Computed values

interstitial H near the interface of SiO2 on 4H-SiC(1-100), 0.9 Å into the amorphous SiO2 from interface 1, bonded to 1 O at charge +1, bonded to 1 O at charge -1 by r2SCAN (remark: one site in one model; shallow levels aren't counted; the H stays a proton, with its electrons on the stack's own atoms) => stable charge with the Fermi level at the VBM of 4H-SiC 1 e, stable charge with the Fermi level at the CBM of 4H-SiC -1 e